First-principles data

At the r2SCAN + SOC level, ordered CdTe0.5S0.5 (P3m1, #156) shows a spin splitting ΔEVB of 0.00 meV, a CB spin splitting of 0.00 meV and a conduction-band spin-splitting constant α of 0.20 eV Å.